First-principles data

## monoclinic HfO2 [P21/c], In on Hf's site next to Ta on Hf's site, charge 0, atom: Ta with 7 O at 1.93 to 2.22 Å, part of the defect
HSE06 ΔSCF on r2SCAN geometries results
remark: such values missed their lab check, which had only other elements; the frozen core may make Ta's shifts 10 to 20% too large
ΔEB(Ta 4f) relative to Ta_Hf (q = +1): -0.33 eV